Calculated properties

Compound  Space group  Theory  Lowest optical phonon at the zone centre (negative if imaginary) [cm⁻¹]
intermetallic MnFe  P6̄m2  LDA  220.3